Within PBEsol, ordered In0.5Al0.5As0.375Sb0.625 (Pmm2) is found to have a theoretical direct gap Eg,dir of 0.225 eV. potassium aluminium molybdate (P-3m1) was studied in HSE06@PBE, where its theoretical direct gap Eg,dir equals 5.670 eV. K2NiF4-type MgRb2F4 was studied in PBE, where its theoretical direct gap Eg,dir equals 6.736 eV. ordered Mg0.75Zn0.25O (Cmmm) ((001) plane strained biaxially by +2.4%) was studied in GW (G0W0 from PBE), where its theoretical direct gap Eg,dir equals 5.274 eV. Within PBE0, ScGe2SbTe5 (P3m1) is found to have a theoretical direct gap Eg,dir of 1.268 eV. Sc4O3S3 (P2/m) was studied in HSE06, where its theoretical direct gap Eg,dir equals 1.006 eV. In3AlO6 (R3) was studied in HSEsol, where its theoretical direct gap Eg,dir equals 3.103 eV. Within HSE06@PBE, MoHfLi2O6 (R3) (uniaxial [0001] strain of -1%) is found to have a theoretical direct gap Eg,dir of 4.456 eV. Within HSE06@PBE, SnKAs (P6_3mc) is found to have a theoretical direct gap Eg,dir of 0.840 eV. zinc-blende cadmium(II) selenide ((111) plane strained biaxially by -0.75%) was studied in GW (G0W0 from PBE), where its theoretical direct gap Eg,dir equals 1.264 eV. Experimentally, unstrained CdSe (zincblende, F-43m) has a band gap of 1.7 eV (300 K). Mo4S3Te5 (Pm) (+3% biaxial strain in the (001) plane) was studied in PBE0, where its theoretical direct gap Eg,dir equals 2.031 eV. Janus SnSSe (P3m1) (+1.5% biaxial strain in the (0001) plane, other dimensions held) was studied in LDA (VWN), where its theoretical direct gap Eg,dir equals 0.747 eV. Mo2AlAgO8 (P2) ((001) plane strained biaxially by -1.5%) was studied in HSE06@PBE, where its theoretical direct gap Eg,dir equals 2.624 eV. SrPbH4 (P4/nmm) was studied in HSE06@PBE, where its theoretical direct gap Eg,dir equals 1.284 eV. Within GLLB-SC, a 2D form of PtSnS4 (uniaxial ε = +1% along the shortest lattice translation) is found to have a theoretical direct gap Eg,dir of 2.555 eV. lead sulphide (Fm-3m) (using the PbSe cell parameters) was studied in vdW-DF-cx, where its theoretical direct gap Eg,dir equals 0.728 eV. Experiment gives unstrained PbS (rocksalt, Fm-3m) a smallest direct gap of 0.41 eV (300 K, direct).